DFT results

Calculations on monoclinic rubidium thallium telluride (Rb2Tl2Te3) (C2/m) with r2SCAN+rVV10 yield a states at Fermi level with spin-orbit coupling of 0.03 per eV per atom. Calculations on Ca3Ir4Sn13 (Pm-3n) with r²SCAN yield a states at Fermi level with spin-orbit coupling of 0.49 per eV per atom. Calculations on monoclinic barium rhodium gold antimonide (Ba8RhAu2Sb) (P2/m) with r²SCAN yield a states at Fermi level with spin-orbit coupling of 0.62 per eV per atom. Calculations on Pd2Ag4Au5 (C2/m) with r²SCAN yield a states at Fermi level with spin-orbit coupling of 0.30 per eV per atom. Calculations on cubic intermetallic ScTiCoIr (F-43m) with r²SCAN yield a states at Fermi level with spin-orbit coupling of 0.35 per eV per atom and a cohesive energy with spin-orbit coupling of 5.65 eV/atom. Calculations on orthorhombic lanthanum gold germanide (LaAu4Ge2) (Cmmm) with r²SCAN yield a states at Fermi level with spin-orbit coupling of 0.30 per eV per atom. With r²SCAN, we obtain for cubic intermetallic Ru2GaSn (Fm-3m) a states at Fermi level with spin-orbit coupling of 0.33 per eV per atom. With r2SCAN+rVV10, we obtain for monoclinic intermetallic Ba2Sn4Bi5 (C2/m) a states at Fermi level with spin-orbit coupling of 0.52 per eV per atom. Calculations on rhombohedral intermetallic Cu6AuZn12 (R-3) with r²SCAN yield a states at Fermi level with spin-orbit coupling of 0.23 per eV per atom. Calculations on WRh2Pt2 (C2/m) with r²SCAN yield a states at Fermi level with spin-orbit coupling of 1.03 per eV per atom and a cohesive energy with spin-orbit coupling of 5.90 eV/atom. With r²SCAN, we obtain for orthorhombic gadolinium osmium boride (Gd2OsB6) (Pbam) a states at Fermi level with spin-orbit coupling of 0.06 per eV per atom. With r²SCAN, we obtain for monoclinic intermetallic W2Ru3Os3 (Pm) a states at Fermi level with spin-orbit coupling of 0.92 per eV per atom and a cohesive energy with spin-orbit coupling of 7.17 eV/atom.